Within r²SCAN, T2-phase Nb₅GeB₂(102) surface is found to have a vacuum work function of 4.0 eV.

The (100) surface of Sc5Tc [C2/m] was studied in r²SCAN, where its vacuum work function equals 2.9 eV.

Within r²SCAN, MgNi₅B₂(110) surface [Immm, No. 71] (no spin) is found to have a vacuum work function of 4.3 eV.

Within r²SCAN, the (0001) surface of Hf3ZrC2 [R-3m] is found to have a vacuum work function of 4.6 eV.

The (30-1) surface of Ti3Nb2Mo [C2/m] was studied in r²SCAN, where its vacuum work function equals 3.5 eV.

The (102) surface of La2InTe [P4/mmm] was studied in r2SCAN+rVV10, where its vacuum work function equals 3.3 eV.

Tb₂RhAl₃(101̄0) surface [P6₃/mmc, No. 194] was studied in r²SCAN, where its vacuum work function equals 3.1 eV.

Within r²SCAN, Nb₃As(130) surface [P4₂/n, No. 86] is found to have a vacuum work function of 3.7 eV.

Sc₄Te₃(201) surface [Cmmm, No. 65] was studied in r²SCAN, where its vacuum work function equals 3.2 eV.

Within r²SCAN, the (210) surface of Nb3In [Pm-3n] is found to have a vacuum work function of 4.1 eV.

YFe₂Al₁₀(010) surface [Cmcm, No. 63] (no spin) was studied in LDA, where its vacuum work function equals 4.6 eV.

Within r²SCAN, Pt₅ZnAl₂(111) surface [Cmmm, No. 65] is found to have a vacuum work function of 4.9 eV.

Within r²SCAN, the (331) surface of Pd2AgBi [Fm-3m] is found to have a vacuum work function of 4.4 eV.

Within r²SCAN, La₂GdO₃(101̄2) surface [P3̄m1, No. 164] is found to have a vacuum work function of 2.6 eV.

Within r²SCAN, Sc₅NCl₈(100) surface [C2/m, No. 12] is found to have a vacuum work function of 3.4 eV.

The (10-17) surface of Pb2Sn2As3 [R-3m] was studied in r2SCAN+rVV10, where its vacuum work function equals 4.5 eV.

Within r²SCAN, the (013) surface of Pd2Ga [Pnma] is found to have a vacuum work function of 4.7 eV.

Within r2SCAN+rVV10, the (133) surface of Nb8Ru [Fmmm] is found to have a vacuum work function of 4.6 eV.

Within r²SCAN, the (101) surface of MgSn [P4/mmm] is found to have a vacuum work function of 3.9 eV.

The (332) surface of Ta2B [I4/mcm] was studied in r²SCAN, where its vacuum work function equals 4.4 eV.

Within r²SCAN, CuMn₂O₆(101̄1) surface [P3̄1m, No. 162] is found to have a vacuum work function of 7.0 eV.

InTeS₂(011̄5) surface [R3̄m, No. 166] was studied in r2SCAN+rVV10, where its vacuum work function equals 5.1 eV.

The (011) surface of YWN2 [Pnma] was studied in r2SCAN+rVV10, where its vacuum work function equals 2.4 eV.

Within r²SCAN, CaAuIn₂(130) surface [Cmcm, No. 63] is found to have a vacuum work function of 3.6 eV.